First-principles data

Formula	Symmetry	System	Functional	Remark	Surface formation energy [J/m^2]
Rh2Ni(001)	Pmmn	15.5 Å film	DFT-HSE06	doubtful: it includes the strain energy of another functional's geometry	1.7